Simulation summary

compound, case, theory, isotropic hyperfine interaction with the oxygen-17 nucleus [MHz], "oxygen-17 anisotropic hyperfine constant b, defined by A∥ = a + 2b [MHz]", C_Q(¹⁷O) [MHz], Voronoi atomic spin population ρ [electrons]
alpha-quartz SiO₂, "C on the Si site adjacent to a Cu interstitial (C_{Si}–Cuᵢ), charge +2, spin 1/2, about C1 symmetry, nucleus: O with 2 Si at 1.62 to 1.64 Å, 2.49 Å from the atom with the most spin", DD-PBE0 on HSE06 geometries, -5.73, -1.52, -5.00, 0.005